Task: estimate the PBE result for the (100) face of As1 In5 N4 (space group Imm2, no. 44) (7.3-Å-thick slab).
Answer: VBM depth below vacuum 4.99 eV

Task: estimate the PBEsol result for the (010) face of Pd1 S1 Se1 (space group Pca2_1, no. 29) (11.4-Å-thick slab).
Answer: VBM depth below vacuum 4.46 eV

Q: What does r2SCAN give for the (110) face of Ga1 Sb1 (8.6-Å-thick slab)?
A: The VBM depth below vacuum is 4.74 eV.
Experiment gives it an ionisation energy of 4.76 eV (single crystal, (110) face, photoelectric threshold).

Q: What does PBEsol+D3(BJ) give for the (11-20) face of As1 In2 Sb1 (space group P3m1, no. 156) (9.0-Å-thick slab)?
A: The VBM depth below vacuum is 4.94 eV.

Task: estimate the PBE result for the (10-11) face of Ca1 Mg2 Sb2 (space group P-3m1, no. 164) (7.1-Å-thick slab).
Answer: VBM depth below vacuum 4.98 eV

Q: What does r2SCAN give for a freestanding sheet of Br1 Cd2 Cl1 I2?
A: The VBM depth below vacuum is 6.72 eV.

Q: What does PBE+D3 give for the (010) face of demicheleite-(I) (BiSI) (space group Pnma, no. 62) (8.3-Å-thick slab)?
A: The VBM depth below vacuum is 5.71 eV.
Measurements on BiSI (Pnma) find an ionisation energy of 6.1 eV (approximate; BiOI contamination observed on sample surface).

Q: What does PBEsol give for a Te atom occupying a Br lattice site in a sheet of Au1 Br1 (5.56% Te doping) (remark: doubtful: the cells may differ in a second way, such as a distortion that only some of them made, so their differences needn't come from the stated change)?
A: The VBM depth below vacuum is 5.23 eV.

Q: What does HSE06@PBE give for a freestanding sheet of As1 N1 (space group Cmc2_1, no. 36) (2-layer slab)?
A: The VBM depth below vacuum is 5.47 eV.

Task: estimate the PBEsol+D3(BJ) result for a freestanding sheet of Bi1 S3 Sb3 Te3 (space group Cm, no. 8) (1L nanosheet) (remark: doubtful).
Answer: VBM depth below vacuum 5.76 eV

Q: What does RPBE give for the (11-20) face of Al1 Cd1 In1 O4 (space group R3m, no. 160) (8.4-Å-thick slab)?
A: The VBM depth below vacuum is 5.66 eV.

Task: estimate the revPBE+D3(BJ) result for the (11-20) face of Al2 As2 In3 Sb3 (space group R3m, no. 160) (8.9-Å-thick slab).
Answer: VBM depth below vacuum 4.65 eV